Calculated properties

Calculations on the Pt-Ni-Al compound PtNi2Al3 in P4/mmm, no. 123 with DFT (PBEsol) yield a density of states within about 0.2 eV of the Fermi level of 0.387 states/eV per atom, a Drude plasma energy (mean over directions) of 6.586 eV, a Drude plasma energy (in the basal plane) of 6.739 eV, a Drude plasma energy (along c) of 6.268 eV, a resistivity times mean free path, ρλ (mean over directions) of 8.514 10⁻¹⁶ Ω m² and a resistivity times mean free path, ρλ (in the basal plane) of 7.980 10⁻¹⁶ Ω m².

With rigid-ion Morse (force field), we obtain for Ruddlesden-Popper Ba2ZrO4 (under biaxial strain of -3% in the (001) plane) an energy relative to the unstrained cell of 32.19 meV/atom and a mean in-plane stress, positive in tension of -10.94 GPa.

Calculations on HfNbF6 in Fm-3m with mTASK (remark: doubtful: a missing or small moment may come from starting with too little spin, or none) yield a density of states within about 0.2 eV of the Fermi level of 1.454 states/eV per atom.

Calculations on TiV2Ga3 in Cmmm (-1.2% uniaxial strain along [010]) with hybrid DFT (HSE06) yield a lowest optical phonon at the zone centre (negative if imaginary) of 175.9 cm⁻¹.